DFT results

HSE06+D3 run on LiO2Cl (P42/ncm), free-standing 2D crystal, 2 layers finished: average nearest-neighbor distance = 1.654 angstrom, vertical distance between the top and bottom atoms = 9.077 angstrom, mean layer spacing = 5.279 angstrom
mTASK run on beta-PbO2 (P42/mnm), (110) face, 14.1 Å film finished: EA = 7.17 eV
r2SCAN+SOC run on GaAl2P2Sb (Cm) finished: heat of formation = -0.48 eV per atom
DFT (PBEsol) run on Fe5Sn (P-3m1), neutral Fe vacancy (next to 11 Fe and 3 Sn), 36-atom cell finished: mean density of states in a window of roughly ±0.4 eV centred on E_F = 0.834 states/eV per atom, spin polarization P close to the Fermi level = -22.26 %, total spin moment per cell = 65.37 μ_B, largest atomic spin magnetic moment = 2.710 μ_B
rSCAN run on Cs2AgCoI5Cl (Cm) (remark: doubtful: it includes the strain energy of another functional's geometry) finished: heat of formation = -1.01 eV per atom
PET-OMAD-S (machine-learned potential) run on Nb3VMo2Al2 (C2) finished: cell volume per atom = 15.7 Å3/atom
r2SCAN+SOC run on Ti4MoIr3 (I4/mmm), neutral titanium vacancy, 32-atom cell finished: mean density of states in a window of roughly ±0.4 eV centred on E_F = 0.399 states/eV per atom
DFT (LDA) run on IrRh2Pt (R-3m), (11-20) face, 12.2 Å film (remark: doubtful: it includes the strain energy of another functional's geometry) finished: E_surf = 3.26 J/m²
DFT (PBEsol) run on ZrCrAlC (P-6m2) finished: cell volume per atom = 13.9 Å3/atom
MS-PBEl run on Ta3Mo4, (001) slab, about 11 Å thick ({100} on the underlying cubic axes), with Nb for the outermost Mo finished: electron work function = 3.91 eV
r2SCAN+SOC run on La2Ir4InAs3 (P-4m2), arsenic-site germanium (8-fold site), 1 in 12 (remark: doubtful: it includes the strain energy of another functional's geometry) finished: energy of substitution = 0.00 eV
DFT (LDA) run on Rh5Pd (P4/mmm), (110) face, 7.6 Å film (remark: doubtful: it includes the strain energy of another functional's geometry) finished: E_surf = 2.89 J/m²
BEEF-vdW run on V2Se3 (Cm), (010) face, 20.6 Å film finished: net spin moment = 0.11 Bohr magnetons per atom
hybrid DFT (HSE06) run on CsInBr3 (P-1), (010) face, 22.5 Å film finished: calculated minimum vertical band gap = 3.707 eV
SCAN run on CaYNi2As2 (P-3m1), neutral arsenic vacancy, 24-atom cell, from the pure elements (remark: doubtful: it includes the strain energy of another functional's geometry) finished: defect formation energy = 4.36 eV
DFT (r2SCAN) run on rhombohedral LaCuO3, copper-site molybdenum, 1 in 8 finished: mean density of states in a window of roughly ±0.4 eV centred on E_F = 0.243 states/eV per atom